First-principles data

r2SCAN+SOC gives the (100) surface of BaMgPt2Al [I-4m2] (8.6 Å film) (remark: doubtful) an electronic density of states near the Fermi level (within about 0.2 eV) of 0.440 states/eV per atom.